DFT results

PBEsol predicts that orthorhombic Ti6ZrHfO16 [#47] (remark: doubtful: the cell and its end members may not have kept one structure) has an alloy formation enthalpy from the Immm parent compounds HfTi3O8 and ZrTi3O8 of 0.014 meV atom⁻¹.